{"compound": "orthorhombic BaSrZrTiO6", "space_group": "Pmm2, No. 25", "method": "rigid-ion Morse (force field)", "remark": "doubtful", "bulk modulus [GPa]": 172}
{"compound": "AgCuAl2", "space_group": "R3m", "system": "(11-20) surface, 5.8 Å film", "method": "GGA-PBEsol", "computed band gap [eV]": 0.0}
{"compound": "Mg2ZnO3", "space_group": "C2/m", "system": "neutral Zn-on-Mg antisite, under -1% of biaxial strain in the (11-20) plane ({110} on the underlying cubic axes), 24-atom cell, from the pure elements", "method": "GGA-PBEsol", "formation energy [eV]": 2.9}
{"compound": "monoclinic Bi4S3Te3", "space_group": "C2/m, No. 12", "system": "free-standing 2D crystal, layer number N = 1", "method": "PBE+D3(BJ)", "ionization energy [eV]": 5.4}
{"compound": "monoclinic Mg2AlIn", "space_group": "P2/m, No. 10", "system": "neutral V_Al, 32-atom cell, μi = μi(pure element)", "method": "GGA-PBEsol", "formation energy [eV]": 0.5}
{"compound": "B2NP", "space_group": "R3m", "system": "(11-20) surface, 7.2 Å film", "method": "GGA-PBEsol", "ionization energy [eV]": 5.0}
{"compound": "hexagonal InTe", "space_group": "P6_3/mmc, No. 194", "system": "free-standing 2D crystal, layer number N = 1", "method": "LDA", "ionization energy [eV]": 5.6}
{"compound": "Hf2TiS3Se3", "space_group": "P3m1", "method": "LDA", "remark": "doubtful: it includes the strain energy of another functional's geometry", "formation energy [eV/atom]": -1.4}
{"compound": "tetragonal CaBe2Ge2", "space_group": "P4/nmm, No. 129", "system": "Zr_Ca, on 1 of 8 sublattice sites", "method": "GGA-PBE", "lattice constant a [Å]": 4.035, "lattice constant c [Å]": 9.789, "mean distance from the doped site to its 16 nearest neighbours [Å]": 3.081, "change in volume per atom [%]": -1.372}
{"compound": "orthorhombic TaTi7Si8", "space_group": "Pmmm, No. 47", "method": "GGA-PBE", "density of states within about 0.4 eV of the Fermi level [states/eV per atom]": 0.581}
{"compound": "rock salt TiN", "system": "(001) surface, 14.7-Å-thick slab", "method": "GGA-PBE", "work function [eV]": 2.8, "expt.": "TiN (Fm-3m): work function 3.74 eV (approximate value)"}
{"compound": "trigonal K2NaCl3", "space_group": "P-3m1, No. 164", "system": "Pb_Na, on 1 of 4 sublattice sites", "method": "revPBE", "remark": "doubtful: it includes the strain energy of another functional's geometry", "substitution energy [eV]": 3.3}